First-principles data

r2SCAN+rVV10 run on TiSi2O6 in non-crystalline form, one CH4 molecule, at one cell's bottleneck, in a ring of 2 Ti, 5 Si and 7 O atoms, centred 1.8 Å from the nearest atom of the undisturbed glass, closest contact H to O 1.99 Å (remark: not checked against measurements; a learned potential made the glass; bonds of the glass change; a lower path may be missing) finished: activation energy of permeability (peak of the lowest-barrier path across the glass, gas-phase reference) = 1.42 eV, migration energy E_m (deepest site to the peak of the lowest-barrier path across the glass) = 1.73 eV, ZPVE contribution to the permeation energy barrier = 0.13 eV
B3LYP-D4/C-PCM with no outer waters run on TiO(C2H4NO2)2(OH)2²⁻ ion in water solution, distorted octahedral, singlet, ligand bound by 2 amine N and 1 carboxyl O; ligand, in any protonation state: glycinate finished: Ti–O(carboxyl) bond length = 2.152 angstrom, shortest Ti–N(amine) bond length = 2.285 angstrom, longest bond length from Ti to the ligand's amine N = 2.659 angstrom, Ti–O_oxo distance = 1.675 angstrom, shortest bond distance r(Ti–OH) = 1.923 angstrom, greatest titanium–oxygen distance to coordinated OH⁻ = 1.928 angstrom
rev-vdW-DF2 run on Cl diffusion toward the bulk at the Sc-terminated ScSi(010) surface, axes c < a < b, 1.7 Cl atoms/nm², from its most stable site on the surface to that 2.15 to 4.3 Å deep (remark: not checked against measurements; the saddle leads to a state with a displaced host atom) finished: energy barrier for the entire pathway, neglecting zero-point vibrational energy = 5.72 eV, change in the energy barrier on including zero-point energy = 0 eV, pre-exp. factor (300 °C) = 1.1e+12 s⁻¹
r2SCAN with half a core hole run on amorphous 3:1:2 indium-gallium-zinc oxide, O atom (neighbours In at 2.09 Å (which has 5 O), In at 2.10 Å (5 O), In at 2.15 Å (5 O)), defect-free, melt-quenched sample 6, broadened by 1 eV, energy scale aligned to the experimental peak of ZnO (remark: not checked against measurements; a learned potential made the glass) finished: X-ray absorption cross-section σ at O K-edge peak 1 of 4 = 1.14 Mb, X-ray absorption cross-section σ at the 2nd of 4 O K-edge peaks = 0.81 Mb, O K-edge XANES intensity at the top of peak 3 of 4 (as a cross section) = 0.93 Mb, O K-edge NEXAFS peak height (absolute cross section, 4th of 4 peaks) = 0.46 Mb